Calculated properties

compound & space group & method & result & experiment \\
\hline
monoclinic B3Cd4O10Yb & Cm, monoclinic & r²SCAN shifted to the HSE06 gap & long-wavelength limit of the optical refractive index n∞ 1.77; optical permittivity ε_opt 3.12; real part of the complex refractive index at 589 nm 1.79; static electronic birefringence 0.043; Δn at 589 nm 0.044; νd 57 & - \\
monoclinic vanadium(IV) carbonate & P21/c, monoclinic & r²SCAN+U shifted to the HSE06 gap & long-wavelength limit of the optical refractive index n∞ 1.99; optical permittivity ε_opt 3.95; real part of the complex refractive index at 589 nm 2.10; static electronic birefringence 0.346; Δn at 589 nm 0.386; direct-transition absorption onset at α = 1 × 10⁴ cm⁻¹ 2.80 eV & - \\
orthorhombic CuLiMgS2 & Pccm, orthorhombic & r²SCAN shifted to the HSE06 gap & long-wavelength limit of the optical refractive index n∞ 2.13; optical permittivity ε_opt 4.52; real part of the complex refractive index at 589 nm 2.21; static electronic birefringence 0.032; Δn at 589 nm 0.035; νd 18 & - \\
monoclinic Ag3C2O8 & P21/c, monoclinic & r²SCAN shifted to the HSE06 gap & long-wavelength limit of the optical refractive index n∞ 2.84; optical permittivity ε_opt 8.04; real part of the complex refractive index at 589 nm 2.38; static electronic birefringence 0.744; Δn at 589 nm 1.239; direct-transition absorption onset at α = 1 × 10⁴ cm⁻¹ 1.22 eV & - \\
monoclinic Bi2Cl2MgMnS4 & C2/m, monoclinic & r²SCAN shifted to the HSE06 gap & long-wavelength limit of the optical refractive index n∞ 2.62; optical permittivity ε_opt 6.87; real part of the complex refractive index at 589 nm 2.84; static electronic birefringence 0.302; Δn at 589 nm 0.411; direct-transition absorption onset at α = 1 × 10⁴ cm⁻¹ 2.68 eV & - \\
CsNa(NH2)2 & P3221 & r²SCAN shifted to the HSE06 gap & long-wavelength limit of the optical refractive index n∞ 1.62; optical permittivity ε_opt 2.63; real part of the complex refractive index at 589 nm 1.65; static electronic birefringence 0.035; Δn at 589 nm 0.050; νd 25 & - \\
K3Fe2Cl9 & P-3m1 & r²SCAN+U+rVV10 shifted to the HSE06 gap & long-wavelength limit of the optical refractive index n∞ 1.91; optical permittivity ε_opt 3.66; real part of the complex refractive index at 589 nm 2.03; static electronic birefringence 0.016; Δn at 589 nm 0.027; νd 7.9 & - \\
triclinic Ag3Cr(NH3)6(CN)6·2H2O & P-1, triclinic & r²SCAN+rVV10 shifted to the HSE06 gap & long-wavelength limit of the optical refractive index n∞ 1.72; optical permittivity ε_opt 2.97; real part of the complex refractive index at 589 nm 1.76; static electronic birefringence 0.090; Δn at 589 nm 0.082; νd 27 & - \\
anglesite (PbSO4) & Pnma & r²SCAN shifted to the HSE06 gap with spin–orbit coupling & long-wavelength limit of the optical refractive index n∞ 1.90; optical permittivity ε_opt 3.60; real part of the complex refractive index at 589 nm 1.93; static electronic birefringence 0.028; Δn at 589 nm 0.030; νd 38 & refractive index = 1.884 (anglesite, single crystal, at 589 nm, mean of the principal indices), size of the birefringence = 0.017 (anglesite, single crystal, at 589 nm, natural gem crystal) \\
monoclinic UO2Br2·3H2O & P21/c, monoclinic & r²SCAN+rVV10 shifted to the HSE06 gap & long-wavelength limit of the optical refractive index n∞ 1.76; optical permittivity ε_opt 3.11; real part of the complex refractive index at 589 nm 1.82; static electronic birefringence 0.021; Δn at 589 nm 0.044; νd 16 & - \\
monoclinic As2O12S3 & P21/c, monoclinic & r²SCAN+rVV10 shifted to the HSE06 gap & long-wavelength limit of the optical refractive index n∞ 1.71; optical permittivity ε_opt 2.93; real part of the complex refractive index at 589 nm 1.73; static electronic birefringence 0.018; Δn at 589 nm 0.021; νd 51 & - \\
Rb4Br3Cl & Pm-3m & r²SCAN+rVV10 shifted to the HSE06 gap & long-wavelength limit of the optical refractive index n∞ 1.59; optical permittivity ε_opt 2.51; real part of the complex refractive index at 589 nm 1.61; νd 41; direct-transition absorption onset at α = 1 × 10⁴ cm⁻¹ 5.68 eV; theoretical absorption onset relative to the band gap 0.01 eV & - \\
trigonal Cl6GaHfLi & P-31c, trigonal & r²SCAN+rVV10 shifted to the HSE06 gap & long-wavelength limit of the optical refractive index n∞ 1.93; optical permittivity ε_opt 3.71; real part of the complex refractive index at 589 nm 1.99; static electronic birefringence 0.022; Δn at 589 nm 0.031; νd 18 & - \\
parsonsite (O10P2Pb2U) & - & r²SCAN shifted to the HSE06 gap & long-wavelength limit of the optical refractive index n∞ 1.84; optical permittivity ε_opt 3.39; real part of the complex refractive index at 589 nm 1.88; static electronic birefringence 0.076; Δn at 589 nm 0.065; νd 30 & - \\
RaFe2OS2 & Pmmn & r²SCAN shifted to the HSE06 gap & long-wavelength limit of the optical refractive index n∞ 2.22; optical permittivity ε_opt 4.92; real part of the complex refractive index at 589 nm 2.33; static electronic birefringence 0.130; Δn at 589 nm 0.183; νd 13 & - \\
trigonal neodymium oxycyanamide & P-3m1, trigonal & r²SCAN shifted to the HSE06 gap & long-wavelength limit of the optical refractive index n∞ 1.97; optical permittivity ε_opt 3.87; real part of the complex refractive index at 589 nm 2.01; static electronic birefringence 0.297; Δn at 589 nm 0.325; νd 34 & - \\
MnIn6Cl8 & R-3 & r²SCAN+U+rVV10 shifted to the HSE06 gap & long-wavelength limit of the optical refractive index n∞ 2.24; optical permittivity ε_opt 5.04; real part of the complex refractive index at 589 nm 2.42; static electronic birefringence 0.076; Δn at 589 nm 0.145; νd 8.2 & - \\
orthorhombic CoCsF6Rh & Imma, orthorhombic & r²SCAN+U shifted to the HSE06 gap & long-wavelength limit of the optical refractive index n∞ 1.67; optical permittivity ε_opt 2.80; real part of the complex refractive index at 589 nm 1.72; static electronic birefringence 0.046; Δn at 589 nm 0.084; direct-transition absorption onset at α = 1 × 10⁴ cm⁻¹ 3.03 eV & - \\
trigonal BaF6RbV & P3m1, trigonal & r²SCAN+U shifted to the HSE06 gap & long-wavelength limit of the optical refractive index n∞ 1.55; optical permittivity ε_opt 2.40; real part of the complex refractive index at 589 nm 1.56; static electronic birefringence 0.022; Δn at 589 nm 0.023; νd 81 & - \\
monoclinic F5GaHf & C2/c, monoclinic & r²SCAN shifted to the HSE06 gap & long-wavelength limit of the optical refractive index n∞ 1.60; optical permittivity ε_opt 2.57; real part of the complex refractive index at 589 nm 1.63; static electronic birefringence 0.026; Δn at 589 nm 0.027; νd 32 & - \\
FrIF4 & I4/mcm & r²SCAN shifted to the HSE06 gap & long-wavelength limit of the optical refractive index n∞ 1.58; optical permittivity ε_opt 2.50; real part of the complex refractive index at 589 nm 1.60; static electronic birefringence 0.102; Δn at 589 nm 0.110; νd 38 & - \\
cubic F6Fr2GdNa & Fm-3m, cubic & r²SCAN shifted to the HSE06 gap & long-wavelength limit of the optical refractive index n∞ 1.54; optical permittivity ε_opt 2.38; real part of the complex refractive index at 589 nm 1.55; νd 86; direct-transition absorption onset at α = 1 × 10⁴ cm⁻¹ 8.47 eV; theoretical absorption onset relative to the band gap 0.17 eV & - \\
EuBe3O4 & P-62c & r²SCAN shifted to the HSE06 gap & long-wavelength limit of the optical refractive index n∞ 1.86; optical permittivity ε_opt 3.47; real part of the complex refractive index at 589 nm 1.96; static electronic birefringence 0.035; Δn at 589 nm 0.081; direct-transition absorption onset at α = 1 × 10⁴ cm⁻¹ 2.83 eV & - \\
Na3Sr2MoO6 & C2/m & r²SCAN+U shifted to the HSE06 gap & long-wavelength limit of the optical refractive index n∞ 1.95; optical permittivity ε_opt 3.81; real part of the complex refractive index at 589 nm 2.01; static electronic birefringence 0.085; Δn at 589 nm 0.070; direct-transition absorption onset at α = 1 × 10⁴ cm⁻¹ 3.28 eV & - \\
orthorhombic La2O5Zr & Pnma, orthorhombic & r²SCAN shifted to the HSE06 gap & long-wavelength limit of the optical refractive index n∞ 2.00; optical permittivity ε_opt 4.01; real part of the complex refractive index at 589 nm 2.04; static electronic birefringence 0.019; Δn at 589 nm 0.019; νd 38 & - \\
orthorhombic Cu2Te4TiTl2 & C222, orthorhombic & r²SCAN+rVV10 shifted to the HSE06 gap & long-wavelength limit of the optical refractive index n∞ 3.34; optical permittivity ε_opt 11.2; real part of the complex refractive index at 589 nm 4.76; static electronic birefringence 0.064; Δn at 589 nm 0.387; direct-transition absorption onset at α = 1 × 10⁴ cm⁻¹ 1.57 eV & - \\
orthorhombic AlK2NaO3 & Cmme, orthorhombic & r²SCAN shifted to the HSE06 gap & long-wavelength limit of the optical refractive index n∞ 1.60; optical permittivity ε_opt 2.57; real part of the complex refractive index at 589 nm 1.62; static electronic birefringence 0.016; Δn at 589 nm 0.018; νd 45 & - \\
trigonal CaILuO6 & P-31c, trigonal & r²SCAN shifted to the HSE06 gap & long-wavelength limit of the optical refractive index n∞ 1.82; optical permittivity ε_opt 3.32; real part of the complex refractive index at 589 nm 1.85; static electronic birefringence 0.077; Δn at 589 nm 0.082; νd 45 & - \\
tetragonal Sb2SiZn & I-42d, tetragonal & r²SCAN+rVV10 shifted to the HSE06 gap & long-wavelength limit of the optical refractive index n∞ 3.62; optical permittivity ε_opt 13.1; real part of the complex refractive index at 589 nm 5.30; static electronic birefringence 0.031; Δn at 589 nm 0.136; direct-transition absorption onset at α = 1 × 10⁴ cm⁻¹ 1.51 eV & - \\
rhombohedral C3H18N3Na3O9S3 & R-3, rhombohedral & r²SCAN+rVV10 shifted to the HSE06 gap & long-wavelength limit of the optical refractive index n∞ 1.68; optical permittivity ε_opt 2.81; real part of the complex refractive index at 589 nm 1.72; static electronic birefringence 0.184; Δn at 589 nm 0.223; νd 20 & - \\
Rb2PbCl4 & Pbam & r²SCAN shifted to the HSE06 gap with spin–orbit coupling & long-wavelength limit of the optical refractive index n∞ 1.76; optical permittivity ε_opt 3.12; real part of the complex refractive index at 589 nm 1.81; static electronic birefringence 0.037; Δn at 589 nm 0.043; νd 22 & - \\
monoclinic Cu2H2KO10Se2 & C2/m, monoclinic & r²SCAN shifted to the HSE06 gap & long-wavelength limit of the optical refractive index n∞ 2.19; optical permittivity ε_opt 4.81; real part of the complex refractive index at 589 nm 1.34; static electronic birefringence 1.232; Δn at 589 nm 2.109; direct-transition absorption onset at α = 1 × 10⁴ cm⁻¹ 1.53 eV & - \\